Simulation summary

Pd₃NiZrHf₂As₄ (Pm); r²SCAN; plasma frequency 1.06 eV; rms Fermi velocity 3.00 ×10⁵ m/s; resistivity times mean free path 138 ×10⁻¹⁶ Ω m²; lowest plasma frequency 0.84 eV; highest plasma frequency 1.17 eV; resistivity times mean free path along best axis 101 ×10⁻¹⁶ Ω m²
La₅Si₂Sb₂ (Cmce); r2SCAN+rVV10; plasma frequency 1.57 eV; rms Fermi velocity 2.12 ×10⁵ m/s; resistivity times mean free path 46.3 ×10⁻¹⁶ Ω m²; lowest plasma frequency 1.38 eV; highest plasma frequency 1.82 eV; resistivity times mean free path along best axis 34.3 ×10⁻¹⁶ Ω m²
Ir₂TcW (Cmcm); r²SCAN; plasma frequency 5.21 eV; rms Fermi velocity 5.51 ×10⁵ m/s; resistivity times mean free path 10.8 ×10⁻¹⁶ Ω m²; lowest plasma frequency 4.49 eV; highest plasma frequency 6.10 eV; resistivity times mean free path along best axis 8.12 ×10⁻¹⁶ Ω m²
Pd₆Sc₂B (P4/mmm); r²SCAN; plasma frequency 3.03 eV; rms Fermi velocity 3.36 ×10⁵ m/s; resistivity times mean free path 20.1 ×10⁻¹⁶ Ω m²; lowest plasma frequency 1.97 eV; highest plasma frequency 3.44 eV; resistivity times mean free path along best axis 15.8 ×10⁻¹⁶ Ω m²